formula; symmetry; case; method; remark; ε_eng at peak tensile stress [%]
platinum; Fm-3m; [110] tensile deformation with full transverse and shear relaxation; GGA-PBEsol; "not checked against measurements; sensitive to the electronic smearing"; 3.8